Computed values

At the r²SCAN+rVV10 with HSE06 band edges level, a film of AgI(110) on CdTe(110) (remark: not checked against measurements) shows a valence band discontinuity ΔEv (positive if higher in AgI) of -0.34 eV and a conduction band discontinuity ΔEc (positive if higher in AgI) of 0.65 eV.
At the r²SCAN+rVV10 level, the Ni(100)/RhSi(100) interface shows a work of separation of 4.45 J m-2, a shortest interatomic distance across the interface of 2.25 angstrom and a work function of Ni minus that of RhSi of 0.59 eV.
According to r²SCAN+rVV10, P63mc BeO(10-10) on Pnnm RuP2(101) has a work of separation of 0.68 J m-2, a shortest interatomic distance across the interface of 2.23 angstrom and an interface dipole Δ of -0.43 eV.
According to r²SCAN+rVV10 with HSE06 band edges, a film of Ta2O5(100) on ferroelectric orthorhombic HfO2(210) has a valence band discontinuity ΔEv (positive if higher in Ta2O5) of -0.30 eV and a conduction band discontinuity ΔEc (positive if higher in Ta2O5) of -1.65 eV.
According to r²SCAN+rVV10, the RbYS2(10-11)/ScAlN2(010) [wurtzite (10-10)] interface has a work of separation of 0.99 J m-2, a shortest interatomic distance across the interface of 2.20 angstrom and an interface dipole Δ of -0.27 eV.
According to HSE06+SOC, the Ge0.625Si0.375/Ge0.5Si0.5 interface grown on Si(001) has a conduction band discontinuity ΔEc (positive if higher in Ge0.5Si0.5) of -0.047 eV, a valence band discontinuity ΔEv (positive if higher in Ge0.625Si0.375) of 0.135 eV, a computed bandgap of Ge0.625Si0.375 of 0.693 eV and a computed bandgap of Ge0.5Si0.5 of 0.781 eV.
According to a dielectric-dependent hybrid+SOC, the β-Ga0.75Al1.25O3/β-Ga0.5Al1.5O3 interface grown on β-Al0.25Ga1.75O3(010) has a conduction band discontinuity ΔEc (positive if higher in β-Ga0.5Al1.5O3) of 0.179 eV, a computed bandgap of β-Ga0.75Al1.25O3 of 6.448 eV and a computed bandgap of β-Ga0.5Al1.5O3 of 6.705 eV.
At the r²SCAN level, Tl3W on amorphous Al2O3 (remark: a learned potential made the glass; this method failed a lab check: effective work function on HfO₂) shows an effective workfunction Φ_eff of 4.021 eV.
According to r²SCAN with HSE06 band edges, RhGe on AlN(10-10) (remark: this method failed its lab check) has an Ec − EF at the interface of 2.60 eV and an EF − Ev at the interface of 3.01 eV.
At the r²SCAN with hybrid band edges level, a GaSb channel with an a-Al0.6Si0.4O0.38N0.88 dielectric (remark: a learned potential made the glass; this method failed its lab check) shows a conduction band discontinuity ΔEc (positive if higher in Al0.6Si0.4O0.38N0.88) of 2.067 eV and a valence band discontinuity ΔEv (positive if higher in GaSb) of 2.385 eV.
At the r²SCAN+rVV10 with HSE06 band edges level, TbHg(100)/CaHCl(001) (remark: this method failed a lab check: a barrier's change between two metals on one substrate; 4f levels left out) shows an Ec − EF at the interface of 0.43 eV and an EF − Ev at the interface of 4.49 eV.
At the r²SCAN level, a-Al2O3 covered by crystalline Ti3HfC4, with 4.5 interfacial O atoms per nm² (remark: a learned potential made the glass) shows a vacuum work function of the electrode cleaved from the insulator of 4.756 eV.
According to r²SCAN+rVV10 with HSE06 band edges, a film of MgS(100) on 4H SiC(11-20) has a valence band discontinuity ΔEv (positive if higher in MgS) of -1.50 eV and a conduction band discontinuity ΔEc (positive if higher in MgS) of -0.81 eV.
At the r²SCAN level, a-HfO2 covered by crystalline HfTi, with 7 interfacial O atoms per nm² (remark: a learned potential made the glass; this method failed its lab check) shows an effective workfunction Φ_eff of 3.703 eV.
At the r²SCAN level, largely disordered Al3Ti on amorphous HfO2 with 7 O/nm² between them (remark: a learned potential made the glass; this method failed its lab check) shows an effective workfunction Φ_eff of 3.546 eV.
According to r²SCAN+rVV10, the FeCo(110)/BAs(110) interface has a shortest interatomic distance across the interface of 2.20 angstrom and an interface dipole Δ of 0.22 eV.
According to r²SCAN+rVV10 with HSE06 band edges, Pm-3m ScPt3(100) on P42/nmc HfO2(001) (remark: this method failed a lab check: a barrier's change between two metals on one substrate) has an Ec − EF at the interface of 1.19 eV and an EF − Ev at the interface of 5.12 eV.
According to r²SCAN+rVV10, a film of Na(110) on Li-terminated LiAlO2(101) (remark: this method failed a lab check: a work of adhesion's change between two substrates) has a work of separation of 0.44 J m-2, a W_adh (upper limit 2 × metal surface energy) of 0.44 J m-2 and an equilibrium contact angle of 46 °.
According to r²SCAN+rVV10 with HSE06 band edges, a film of rhombohedral Ga2O3(0001) on InAs(111)A has a valence band discontinuity ΔEv (positive if higher in Ga2O3) of -3.36 eV and a conduction band discontinuity ΔEc (positive if higher in Ga2O3) of 0.98 eV.
At the HSE06+SOC level, the AlP0.125As0.875/AlP0.3125As0.6875 interface grown on GaAs(110) shows a conduction band discontinuity ΔEc (positive if higher in AlP0.3125As0.6875) of -0.061 eV, a valence band discontinuity ΔEv (positive if higher in AlP0.125As0.875) of 0.057 eV, a computed bandgap of AlP0.125As0.875 of 1.987 eV and a computed bandgap of AlP0.3125As0.6875 of 1.983 eV.
At the r²SCAN level, AlFe on amorphous HfO2 (remark: a learned potential made the glass) shows a vacuum work function of the electrode cleaved from the insulator of 4.124 eV and an unrelaxed work of separation of 2.076 J m-2.
At the r²SCAN level, a-Al2O3 covered by crystalline TaZn, with 4.5 interfacial O atoms per nm² (remark: a learned potential made the glass; this method failed its lab check) shows an effective workfunction Φ_eff of 4.394 eV.
At the r²SCAN level, a 4H-SiC channel with an a-Ga0.5Y0.5O0.91N0.39 dielectric (remark: a learned potential made the glass) shows an insulator density of 5.083 g/cm3 and an electronic dielectric constant of the gate insulator of 4.293.
According to r²SCAN+rVV10, the Ti3InN(110)/Hf3Si2(110) interface has a work of separation of 4.34 J m-2, a shortest interatomic distance across the interface of 2.52 angstrom and a work function of Ti3InN minus that of Hf3Si2 of -0.95 eV.
According to r²SCAN+rVV10, Fm-3m BaO(100) on F-43m CdTe(110) has a work of separation of 0.47 J m-2, a shortest interatomic distance across the interface of 2.18 angstrom and an interface dipole Δ of -2.07 eV.
At the r²SCAN+rVV10 level, the NiB(010)/AgGaS2(101) interface shows a shortest interatomic distance across the interface of 2.26 angstrom and an interface dipole Δ of -0.11 eV.
At the r²SCAN+rVV10 level, P2/c ScTaO4(010) on Fm-3m KCl(100) shows a work of separation of 0.38 J m-2, a shortest interatomic distance across the interface of 2.64 angstrom and an interface dipole Δ of 0.78 eV.
According to r²SCAN+rVV10, Co(0001) on MgWO4(−111) (wolframite structure) has an interface distance d_int of 1.66 angstrom.
At the HSE06+SOC level, the AlAs/Ga0.75In0.25P interface grown on Al0.5Ga0.5As(001) shows a conduction band discontinuity ΔEc (positive if higher in Ga0.75In0.25P) of 0.105 eV, a valence band discontinuity ΔEv (positive if higher in AlAs) of -0.190 eV, a computed bandgap of AlAs of 1.982 eV and a computed bandgap of Ga0.75In0.25P of 1.896 eV.
At the r²SCAN+rVV10 level, the Hf3Te2(001)/CuGaS2(101) interface shows a shortest interatomic distance across the interface of 2.72 angstrom and an interface dipole Δ of -0.40 eV.
At the r²SCAN+rVV10 with HSE06 band edges level, a film of MgAl2Se4(0001) on WSe2(0001) shows a valence band discontinuity ΔEv (positive if higher in MgAl2Se4) of -0.25 eV and a conduction band discontinuity ΔEc (positive if higher in MgAl2Se4) of 0.29 eV.
According to a dielectric-dependent hybrid+SOC, the β-Ga1.5Al0.5O3/β-Ga1.25Al0.75O3 interface grown on β-Ga1.25Al0.75O3(001) (remark: this method failed a lab check: barrier for holes) has a valence band discontinuity ΔEv (positive if higher in β-Ga1.5Al0.5O3) of 0.089 eV.